DFT results

[vdW-DF2] Mg2Y (I41/amd), Zr substituting for Y, 1 in 8 (remark: doubtful: it includes the strain energy of another functional's geometry): energy of substitution = 0.42 eV
[LDA] CaAgZn4 (F-43m), Zr substituting for Ca, 1 in 4 (remark: doubtful: it includes the strain energy of another functional's geometry): energy of substitution = 0.39 eV